| Formula | Space group | Functional | Largest local spin moment inside an integration sphere [Bohr magnetons] |
|---|---|---|---|
| Cs4Bi2CuCl12 | C2/m | r2SCAN+U+rVV10 | 0.54 |